DFT results

| crystal | space group | theory | excess of the least direct gap over the band gap by HSE06 with spin-orbit coupling [eV] | narrowing of HSE06's band gap by spin-orbit coupling [eV] |
|---|---|---|---|---|
| monoclinic SiTeS | C2/m, #12 | HSE06 with spin-orbit coupling | 0.44 | -0.01 |
| CuPt-ordered Ga0.5Al0.5As | - | HSE06 with spin-orbit coupling | 0.00 | 0.11 |
| rhombohedral Sr2Pb(AsO4)2 | R-3m, #166 | HSE06 with spin-orbit coupling | 0.35 | 0.41 |
| monoclinic LaGeS3 | P2_1/c, #14 | HSE06 with spin-orbit coupling | 0.25 | 0.00 |
| rhombohedral Bi2Te3 | R-3m, #166 | HSE06 with spin-orbit coupling | 0.11 | 0.77 |
| monoclinic Sr2LaBiO6 | P2_1/c, #14 | HSE06 with spin-orbit coupling | 0.42 | 0.00 |
| orthorhombic RbNa2Bi | Pmmn, #59 | HSE06 with spin-orbit coupling | 0.06 | 0.25 |
| rhombohedral Ba2PbSb2O8 | R-3m, #166 | HSE06 with spin-orbit coupling | 0.26 | 0.23 |
| monoclinic YSbS3 | P2_1/c, #14 | HSE06 with spin-orbit coupling | 0.63 | 0.02 |
| orthorhombic Ag2SnTe2S | Cmc2_1, #36 | HSE06 with spin-orbit coupling | 0.03 | 0.08 |
| tetragonal ordered Mg0.5Zn0.5SnAs2 | I-4, #82 | HSE06 with spin-orbit coupling | 0.00 | 0.10 |
| monoclinic Sr2Hf3S8 | C2/m, #12 | HSE06 with spin-orbit coupling | 0.08 | 0.00 |